First-principles data

| Compound | Space group | Theory | Remark | Energy relative to the F222 order [meV/atom] |
|---|---|---|---|---|
| monoclinic TiNiAl$_4$ | P2/c | MEAM (force field) | doubtful: it relaxed to a cell whose proportions differ from the given one's by over 8% | -114.1 |